DFT results

Within HSE, the C_O defect in MgO (magnesium monoxide) (net spin 1 μB at charge -1 and 0 μB at charge -2) is found to have a mass-weighted structural difference ΔQ = (Σ m_i ΔR_i²)^½ between charge states -1 and -2 of 1.21 amu^½ Å and a maximum atomic displacement between charge states -1 and -2 of 0.07 angstrom. The Au_Si defect in zinc-blende Si0.5Ge0.5 in F-43m (an ordered alloy, net spin 1 μB at charge 0 and 0 μB at charge -1) was studied in HSE (remark: the spin is unsure), where its mass-weighted structural difference ΔQ = (Σ m_i ΔR_i²)^½ between charge states 0 and -1 equals 2.21 amu^½ Å and its maximum atomic displacement between charge states 0 and -1 equals 0.09 angstrom. The Au_Hf defect in ordered Hf0.5Zr0.5O2 in Pc (net spin 1 μB at charge 0 and 0 μB at charge -1) was studied in HISS, where its mass-weighted structural difference ΔQ = (Σ m_i ΔR_i²)^½ between charge states 0 and -1 equals 3.08 amu^½ Å and its maximum atomic displacement between charge states 0 and -1 equals 0.40 angstrom. The Pb_Zn defect in zinc-blende ZnS in F-43m (net spin 1 μB at charge +1 and 0 μB at charge 0) was studied in HISS, where its mass-weighted structural difference ΔQ = (Σ m_i ΔR_i²)^½ between charge states +1 and 0 equals 1.85 amu^½ Å and its maximum atomic displacement between charge states +1 and 0 equals 0.12 angstrom. Within r²SCAN, the (Mg_Si–Ti_Si) defect complex in beta-trisilicon tetranitride (net spin 0 μB at charge 0 and 1 μB at charge -1, in a metastable form at charge -1) (remark: the spin is unsure) is found to have a mass-weighted structural difference ΔQ = (Σ m_i ΔR_i²)^½ between charge states 0 and -1 of 3.40 amu^½ Å and a maximum atomic displacement between charge states 0 and -1 of 0.60 angstrom. The Ge_Ti defect in anatase titanium(IV) oxide in I41/amd (net spin 1 μB at charge +1 and 0 μB at charge 0) was studied in DD-r²SCAN, where its mass-weighted structural difference ΔQ = (Σ m_i ΔR_i²)^½ between charge states +1 and 0 equals 2.40 amu^½ Å and its maximum atomic displacement between charge states +1 and 0 equals 0.20 angstrom. The (Si_Hf–W_Hf) defect complex in baddeleyite-type hafnium(IV) oxide (net spin 2 μB at charge 0 and 1 μB at charge -1, in a metastable form at charge -1) was studied in HISS, where its mass-weighted structural difference ΔQ = (Σ m_i ΔR_i²)^½ between charge states 0 and -1 equals 3.32 amu^½ Å and its maximum atomic displacement between charge states 0 and -1 equals 0.18 angstrom. The (Vac_In–Vac_O) defect complex in bixbyite diindium trioxide in Ia-3 (on the In site with 6 O neighbours at a mean 2.19 Å, net spin 1 μB at charge 0 and 0 μB at charge -1) was studied in HSE (remark: one charge is never the lowest (negative U)), where its mass-weighted structural difference ΔQ = (Σ m_i ΔR_i²)^½ between charge states 0 and -1 equals 3.18 amu^½ Å and its maximum atomic displacement between charge states 0 and -1 equals 0.16 angstrom. The (P_C–Vac_C) defect complex in 4H-carborundum (on the quasi-cubic site of C and the quasi-cubic site of C, net spin 0 μB at charge +3 and 1 μB at charge +2) was studied in r²SCAN (remark: the pair isn't bound at some charges), where its mass-weighted structural difference ΔQ = (Σ m_i ΔR_i²)^½ between charge states +3 and +2 equals 1.58 amu^½ Å and its maximum atomic displacement between charge states +3 and +2 equals 0.19 angstrom. an O vacancy near the interface of SiO2 on the polar faces of Al0.25Ga0.75N (4.7 Å into the amorphous SiO2 from interface 2, the N face, (000-1), of Al0.25Ga0.75N against SiO2, at a site bonded to 2 Si) was studied in HSE (remark: one site in one model; its rebonding leaves an atom further out short of a bond; this method missed its lab check; includes rebonding), where its mass-weighted atomic displacement on charge capture or emission, ΔQ (+2/0) equals 13.5 amu^½ Å. H_i near the SiO2/Si-strained Si0.5Ge0.5(001) interface (0.6 Å into the amorphous SiO2 from interface 1, bonded to 2 Si at charge +1, bonded to 1 Si at charge -1) was studied in HSE (remark: one site in one model; its rebonding leaves an atom further out short of a bond; this method missed its lab check; includes rebonding), where its mass-weighted atomic displacement on charge capture or emission, ΔQ (+1/-1) equals 7.8 amu^½ Å. Within HSE, interstitial H atom in the vicinity of the a-La2O3/a-SiO2 interface (3.5 Å into the amorphous SiO2 from interface 2, bonded to 1 O at charge +1, bonded to 1 Si at charge -1) (remark: one site in one model; one charge is only metastable; not converged with the cell's size; its depth differs with its charge; this method missed its lab check; includes rebonding) is found to have a mass-weighted atomic displacement on charge capture or emission, ΔQ (+1/0) of 17.2 amu^½ Å. The (Li_Ga–Sc_Ga) defect complex in GaN (gallium mononitride) (net spin 1 μB at charge -1 and 0 μB at charge -2) was studied in HISS, where its mass-weighted structural difference ΔQ = (Σ m_i ΔR_i²)^½ between charge states -1 and -2 equals 1.92 amu^½ Å and its maximum atomic displacement between charge states -1 and -2 equals 0.22 angstrom. The C_i defect in cubic diamond (carbon) (net spin 0 μB at charge 0 and 1 μB at charge -1) was studied in DD-r²SCAN (remark: the spin is unsure; may be a broken-symmetry spin state), where its mass-weighted structural difference ΔQ = (Σ m_i ΔR_i²)^½ between charge states 0 and -1 equals 0.24 amu^½ Å and its maximum atomic displacement between charge states 0 and -1 equals 0.02 angstrom. Ag on Zn's site next to a vacancy of O in wurtzite ZnO in P63mc (net spin 1 μB at charge +2 and 0 μB at charge +1) was studied in HSE, where its mass-weighted structural difference ΔQ = (Σ m_i ΔR_i²)^½ between charge states +2 and +1 equals 7.36 amu^½ Å and its maximum atomic displacement between charge states +2 and +1 equals 0.64 angstrom. Within HISS, Ge on Si's site next to interstitial F in diamond cubic Si in Fd-3m (net spin 1 μB at charge 0 and 0 μB at charge -1, in a metastable form at charge -1) (remark: one charge is never the lowest (negative U); it has rearranged away from the named sites; the pair isn't bound at some charges; one charge would lose its carrier to a band) is found to have a mass-weighted structural difference ΔQ = (Σ m_i ΔR_i²)^½ between charge states 0 and -1 of 2.37 amu^½ Å and a maximum atomic displacement between charge states 0 and -1 of 0.27 angstrom. Within DD-r²SCAN, the (Si_Ga–Vac_In) defect complex in InGaZnO4 (indium gallium zinc oxide) in P2/m (with its cations ordered, on the In site with 6 O neighbours at a mean 2.19 Å, net spin 1 μB at charge -1 and 0 μB at charge -2) is found to have a mass-weighted structural difference ΔQ = (Σ m_i ΔR_i²)^½ between charge states -1 and -2 of 3.18 amu^½ Å and a maximum atomic displacement between charge states -1 and -2 of 0.20 angstrom. interstitial O near the interface of orthorhombic HfO2(100) on amorphous SiO2 (0.1 Å into the orthorhombic HfO2 from interface 1, bonded to 1 Hf + 1 O at charge +1, bonded to 1 Hf + 1 Si at charge -2) was studied in HSE (remark: one site in one model; a metastable level; this method missed its lab check; includes rebonding), where its mass-weighted atomic displacement on charge capture or emission, ΔQ (0/-1) equals 14.2 amu^½ Å. A vacancy of As in zinc-blende AlAs in F-43m (net spin 1 μB at charge 0 and 0 μB at charge -1) was studied in DD-r²SCAN (remark: one charge is never the lowest (negative U)), where its mass-weighted structural difference ΔQ = (Σ m_i ΔR_i²)^½ between charge states 0 and -1 equals 3.88 amu^½ Å and its maximum atomic displacement between charge states 0 and -1 equals 0.26 angstrom. Within HSE, Al_In near the a-Al2O3/a-In3GaZn2O8 interface (0.1 Å into the amorphous Al2O3 from interface 1, at a site bonded to 5 O) (remark: one site in one model; involves a charge at which the stack's own anions bond to each other; this method missed its lab check; includes rebonding) is found to have a mass-weighted atomic displacement on charge capture or emission, ΔQ (+2/0) of 14.2 amu^½ Å. Within HISS, the F_O defect in sinoite (disilicon dinitride oxide) (net spin 1 μB at charge 0 and 0 μB at charge -1, in a metastable form at charge -1) (remark: one charge is never the lowest (negative U)) is found to have a mass-weighted structural difference ΔQ = (Σ m_i ΔR_i²)^½ between charge states 0 and -1 of 2.56 amu^½ Å and a maximum atomic displacement between charge states 0 and -1 of 0.41 angstrom. a near-interface interstitial H atom in the pseudomorphic In0.5Ga0.5As-on-InP(001) stack (1.1 Å into the InP from interface 1, bonded to 1 P at charge +1, bonded to 2 In at charge -1) was studied in HSE (remark: one site in one model; one charge is only metastable; its depth differs with its charge; this method missed its lab check; includes rebonding), where its mass-weighted atomic displacement on charge capture or emission, ΔQ (+1/-1) equals 11.4 amu^½ Å. Within HISS, the Cr_Ti defect in tetragonal strontium titanium trioxide (net spin 1 μB at charge +1 and 2 μB at charge 0) (remark: depends on the cell's size; may include a distortion of the host itself) is found to have a mass-weighted structural difference ΔQ = (Σ m_i ΔR_i²)^½ between charge states +1 and 0 of 2.96 amu^½ Å and a maximum atomic displacement between charge states +1 and 0 of 0.24 angstrom. The Vac_O defect in theta-aluminum(III) oxide (on the O site with 3 Al neighbours at a mean 1.79 Å, net spin 1 μB at charge +1 and 0 μB at charge 0, in a metastable form at charge +1) was studied in HISS (remark: one charge is never the lowest (negative U)), where its mass-weighted structural difference ΔQ = (Σ m_i ΔR_i²)^½ between charge states +1 and 0 equals 2.09 amu^½ Å and its maximum atomic displacement between charge states +1 and 0 equals 0.22 angstrom.